At the HSE06-D3(BJ)//r2SCAN+rVV10 level, the reaction MoO2Cl2 → MoO2Cl* + Cl* (with one of the surface's O pulled off it and onto the Mo in the product's settled form) on amorphous HfO2 with 6.7 F per nm² (1.19 nm² cell) (remark: not checked against measurements; one patch of a glass that a learned potential made; the slab has a lower form) shows a reaction energy from the separated reactants to the adsorbed products, with the surface annealed of -2.12 eV.